compound  symmetry  case  theory  remark  result
Mo2RhNi  Pmmm  (110) surface, 6.6 Å film  r²SCAN+rVV10  -  workfunction 5.05 eV
A15 Mo₃Pt  Pm-3n  Nb-for-Mo substitution, 1 out of 24  rev-vdW-DF2  -  electronic DOS in a window of about ±0.4 eV centered on the Fermi energy 1.011 states/eV per atom
Ag₂Cu₇  P-31m  (11-20) slab, 4.6-Å-thick slab  BEEF-vdW  doubtful: it includes the strain energy of another functional's geometry  γ_surf 1.15 J m-2
FePtCu₂  I-4m2  (100) slab, 7.4-Å-thick slab  r²SCAN+rVV10  -  magnetic moment 0.89 μB/atom
MoPt₆Ni₅  -  (001) slab, approximately 11 Å in thickness, {110}-oriented in the parent tetragonal frame, iron in place of the outermost nickel  optPBE-vdW  -  computed E_gap 0.00 eV
HfPdCu  P4/mmm  (110) slab, 4.7-Å-thick slab  HSE06  -  electronic DOS in a window of about ±0.2 eV centered on the Fermi energy 0.482 states/eV per atom
Zr₅Ru₄Cu  P4/mmm  (110) slab, 9.1-Å-thick slab  r²SCAN  -  workfunction 4.20 eV
Cs₃La₃Te₅S  Cm  -  HSE06  -  mean separation ⟨d⟩ between sulfur and its 3 closest neighbors 2.898 Å; mean separation ⟨d⟩ between tellurium and its 3 closest neighbors 3.259 Å
Hf₅TaRu₆  Immm  -  HSE06  -  electronic DOS in a window of about ±0.4 eV centered on the Fermi energy 0.297 states/eV per atom
Ba₂SrRuO₆  R-3  F-for-O substitution, 1 out of 18  r²SCAN  not the ground state; doubtful: it includes the strain energy of another functional's geometry  energy of substitution -2.00 eV
ordered In₀.₄Ga₀.₆Sb  I-4m2  (100) slab, 8.9-Å-thick slab  PBEsol+D3  -  conduction band minimum below the vacuum level 3.87 eV
B₂CS  I-42d  -  HSE06  -  electron band mass 0.35 m_e